1. bare Cu(100), surface Cu atom (bonded to 8 Cu, and to S of the adsorbate; 0.1 Å above the adsorbate-free surface's top heavy atom; one of 2 alike) beside intact adsorbed EtSH, coverage 0.99 per nm²: PBEsol ΔSCF on r²SCAN+rVV10 geometries (remark: its lab check passed, but had no case like this) Cu 2p3/2 core-level binding energy (CLBE, Fermi-level reference, aligned to one measured peak) 932.76 eV, XPS chemical shift of Cu 2p3/2 from the substrate component -0.05 eV
2. bare Cu2O(111), surface Cu atom (bonded to 2 H and O, and to Si of the adsorbate; 0.3 Å below the adsorbate-free surface's top heavy atom) beside reacted SiH2(NEt2)2 (split into C8H21N2Si (on Cu and O) and H (on Cu)), coverage 0.81 per nm²: PBEsol ΔSCF on r²SCAN+rVV10 geometries (remark: its lab check passed, but had no case like this; another termination may be more stable; the surface is metastable, as it has a lower form; includes a rearrangement of the slab; its calibration, in a metal, may not carry over; other products may be lower; less sure for a transition metal in a compound) BE(Cu 2p3/2) relative to E_vac of the surface prior to adsorption (single-line experimental calibration) 938.12 eV